First-principles data

formula	space group	case	functional	result
trigonal GaBP2	P3m1, trigonal	-1% isotropic strain within the (0001) plane	DFT (LDA)	lowest ω_opt(Γ) (< 0 if imaginary) 117.5 cm^-1
monoclinic WMo4As4P	Cm, monoclinic	+2.4% isotropic strain within the (001) plane	PET-MAD-S 1.6 (machine-learned potential)	volume per atom 16 Å^3/atom
γ-HMnO2	P2_1/c, monoclinic	+1.5% [100]/[010] shear strain	mBJ	max. atomic spin moment ms 3.593 μ_B
triclinic InGaAlSb3	P1, triclinic	ordered P1 structure with 62% unlike-atom pairs	PET-OMAD-S (machine-learned potential)	K0 46 GPa